Calculated properties

In$_4$WHf (space group F$\bar{4}$3m, cubic); LDA; electronic density of states near the Fermi level (within about 0.2 eV): 0.799 states/eV per atom
VHf$_3$N (space group Pm$\bar{3}$m, cubic); r2SCAN+SOC (remark: doubtful: a missing or small moment may come from starting with too little spin, or none); electronic density of states near the Fermi level (within about 0.2 eV): 0.700 states/eV per atom
ScZrRuCo (space group P4mm), -2.4% biaxial strain in the (100) plane; TPSS; electronic density of states near the Fermi level (within about 0.2 eV): 0.443 states/eV per atom; average electron speed at the Fermi level: 3.546 10⁵ m/s
Hf$_5$BN$_4$ (space group I4/m, tetragonal), at 6 GPa; r2SCAN+SOC; electronic density of states near the Fermi level (within about 0.2 eV): 0.239 states/eV per atom
Au$_3$Ca$_2$Si (space group Pmm2, orthorhombic); vdW-DF-cx; electronic density of states near the Fermi level (within about 0.2 eV): 0.378 states/eV per atom
NiAlP (space group I4/mmm, tetragonal); MVS; electronic density of states near the Fermi level (within about 0.2 eV): 0.401 states/eV per atom
ZrNbAs (space group I4/mmm); AM05; electronic density of states near the Fermi level (within about 0.2 eV): 0.547 states/eV per atom
GaW$_2$C (space group P6$_3$/mmc, hexagonal); PBEsol; electronic density of states near the Fermi level (within about 0.2 eV): 0.531 states/eV per atom; shear modulus (VRH average): 101.1 GPa; VRH Young's modulus: 263.9 GPa; C$_{11}$: 326.3 GPa; C$_{12}$: 121.4 GPa; C$_{13}$: 206.5 GPa
AlNaSi (space group P$\bar{6}$m2, hexagonal); TASK; electronic density of states near the Fermi level (within about 0.2 eV): 0.105 states/eV per atom
Cu$_2$ScYGe$_2$ (space group P3m1, trigonal); r²SCAN; electronic density of states near the Fermi level (within about 0.2 eV): 0.174 states/eV per atom
CoRuSc$_4$ (space group I422, tetragonal); r2SCAN+rVV10; electronic density of states near the Fermi level (within about 0.2 eV): 0.904 states/eV per atom
TiNi2Si (space group P63/mmc); HISS; electronic density of states near the Fermi level (within about 0.2 eV): 0.484 states/eV per atom
Cu$_3$AsS$_4$ (space group P$\bar{4}$3m, cubic), +1% (111) biaxial strain; mBEEF; electronic density of states near the Fermi level (within about 0.2 eV): 0.329 states/eV per atom; energy relative to the unstrained structure: 1.122 meV/atom; mean biaxial stress (tension positive): 1.835 GPa
WTiSi2 (space group P4mm), on the lattice of WMoSi2; LAK; electronic density of states near the Fermi level (within about 0.2 eV): 0.446 states/eV per atom; average electron speed at the Fermi level: 5.352 10⁵ m/s
AgCu$_2$Y$_3$ (space group P4/mmm, tetragonal); HSE06; electronic density of states near the Fermi level (within about 0.2 eV): 0.499 states/eV per atom
PbTi$_3$ (space group P6$_3$/mmc, hexagonal); r2SCAN+rVV10; electronic density of states near the Fermi level (within about 0.2 eV): 1.088 states/eV per atom
CuAgSc$_2$ (space group Cmcm, orthorhombic); HSE06; electronic density of states near the Fermi level (within about 0.2 eV): 0.530 states/eV per atom
Cu$_3$Ga (space group Pm$\bar{3}$m, cubic); HSEsol; electronic density of states near the Fermi level (within about 0.2 eV): 0.228 states/eV per atom; average electron speed at the Fermi level: 13.52 10⁵ m/s
PtMoTi$_2$ (space group Fm$\bar{3}$m, cubic); PBEsol; electronic density of states near the Fermi level (within about 0.2 eV): 0.413 states/eV per atom; average electron speed at the Fermi level: 3.228 10⁵ m/s
CuPt (space group P4/mmm, tetragonal); PBEsol; electronic density of states near the Fermi level (within about 0.2 eV): 1.026 states/eV per atom; average electron speed at the Fermi level: 3.724 10⁵ m/s; isotropically averaged Drude plasma energy: 6.761 eV; ħω_p,ab: 6.965 eV; c-axis unscreened plasma energy: 6.335 eV; ρ$_{0λ}$ averaged over transport directions: 6.581 10⁻¹⁶ Ω m²
V$_4$MoZr (space group F$\bar{4}$3m, cubic); WC; electronic density of states near the Fermi level (within about 0.2 eV): 1.455 states/eV per atom
PdTi$_3$ (space group I4/mmm, tetragonal); PBEsol (remark: doubtful: the average over energy may be far from the value at the Fermi level itself, and can even change the other way); electronic density of states near the Fermi level (within about 0.2 eV): 1.562 states/eV per atom
Ru$_2$VSi (space group Fm$\bar{3}$m, cubic), at 7.5 GPa; r2SCAN+SOC (remark: not the ground state); electronic density of states near the Fermi level (within about 0.2 eV): 0.531 states/eV per atom; max. atomic spin moment m$_s$: 1.025 μ_B; maximum absolute m$_{orb}$ over all atomic sites: 0.007 μ_B
Sn$_4$Co (space group Ccce, orthorhombic), in the unit cell of AuSn$_4$; HSE06; electronic density of states near the Fermi level (within about 0.2 eV): 0.465 states/eV per atom
Lu2SiSe (space group R-3m); r2SCAN+D3(BJ)-ATM; electronic density of states near the Fermi level (within about 0.2 eV): 0.167 states/eV per atom; average electron speed at the Fermi level: 5.749 10⁵ m/s
Ru$_2$SrGeP (space group I4mm, tetragonal); HSE06; electronic density of states near the Fermi level (within about 0.2 eV): 0.351 states/eV per atom; shear modulus (VRH average): 71.57 GPa; VRH Young's modulus: 167.6 GPa; C$_{11}$: 245.6 GPa; C$_{12}$: 74.14 GPa; C$_{13}$: 38.42 GPa
HfGeS (space group P4/nmm); LDA; electronic density of states near the Fermi level (within about 0.2 eV): 0.151 states/eV per atom
CuW$_4$ (space group I4/mmm, tetragonal); LDA; electronic density of states near the Fermi level (within about 0.2 eV): 0.866 states/eV per atom
Sn$_2$Sc (space group Cmcm, orthorhombic); r2SCAN+D3(BJ); electronic density of states near the Fermi level (within about 0.2 eV): 0.430 states/eV per atom
Sr2CuPbTe4 (space group P2/m); PBEsol; electronic density of states near the Fermi level (within about 0.2 eV): 0.596 states/eV per atom; shear modulus (VRH average): 17.28 GPa; VRH Young's modulus: 44.53 GPa; Poisson's ratio ν$_H$ in the Hill approximation: 0.288; longitudinal acoustic velocity (polycrystalline average): 3.067 km s⁻¹; aggregate shear-wave velocity V$_S$: 1.673 km s⁻¹
WMnF$_6$ (space group R$\bar{3}$, rhombohedral); LDA; electronic density of states near the Fermi level (within about 0.2 eV): 0.810 states/eV per atom; degree of spin polarisation around E$_F$: -100 %; max. atomic spin moment m$_s$: 4.435 μ_B
Zr$_2$ScN$_3$ (space group P$\bar{3}$m1, trigonal); optB86b-vdW+U; electronic density of states near the Fermi level (within about 0.2 eV): 0.270 states/eV per atom